Simulation summary

With r2SCAN+rVV10, we obtain for ScSn2NbO6 in #160 a mean atomic volume of 14 Å³ per atom. With r2SCAN+rVV10, we obtain for KFeI4 in #88 a mean atomic volume of 41 Å³ per atom. With DFT (PBE), we obtain for TiMn2 in #227 a crystallographic density Dx of 6.87 g/cm³, a signed distance to the hull of all other phases (positive above) of 14 meV atom⁻¹, a crystal binding energy relative to isolated atoms of 4.61 eV atom⁻¹ and a density of states at the Fermi energy of 1.04 per eV per atom. With HSEsol, we obtain for CsBeAuS2 in #69 a theoretical Eg (direct) of 3.23 eV, a theoretical energy gap including spin-orbit interaction of 2.77 eV, a crystallographic density Dx of 5.45 g/cm³ and a signed distance to the hull of all other phases (positive above) of 39 meV atom⁻¹. Calculations on Sr2CoTeO6 in P21/c with r2SCAN+U yield a crystallographic density Dx of 6.02 g/cm³ and a signed distance to the hull of all other phases (positive above) of -42 meV atom⁻¹. With hybrid DFT (HSE06), we obtain for pseudobrookite Ga2TiO5 a theoretical band gap Eg of 4.6 eV. With DFT (PBE), we obtain for ZrMnGe in #189 a mean atomic volume of 17 Å³ per atom. With DFT (r2SCAN), we obtain for TlLuO2 in #166 a crystallographic density Dx of 10.53 g/cm³ and a signed distance to the hull of all other phases (positive above) of 101 meV atom⁻¹. Calculations on Pd3Pb2S2 in #65 with DFT (PBE) yield a crystallographic density Dx of 8.53 g/cm³, a signed distance to the hull of all other phases (positive above) of 133 meV atom⁻¹, a crystal binding energy relative to isolated atoms of 3.60 eV atom⁻¹ and a density of states at the Fermi energy of 0.26 per eV per atom. Measurements on Pd3Pb2S2 (laflammeite, monoclinic) find a density of 9.41 g/cm³ (natural mineral, calculated from X-ray cell). With r2SCAN+rVV10, we obtain for RbCrTe2 in #160 a heat of formation of -0.8 eV atom⁻¹. With hybrid DFT (HSE06), we obtain for lithium azide (LiN3) a mean atomic volume of 11 Å³ per atom. Calculations on TiNbGe in #129 with DFT (r2SCAN) yield a mean atomic volume of 16 Å³ per atom.